Simulation summary

1. C6H12CaMnO12 in C2/c: r²SCAN+U+rVV10 area-normalized exfoliation energy 20.0 meV Å⁻², layer exfoliation energy (ΔE_exf) 32 meV atom⁻¹, interlayer binding energy without relaxation of the isolated layer 35.9 meV Å⁻², monolayer ionization energy 5.42 eV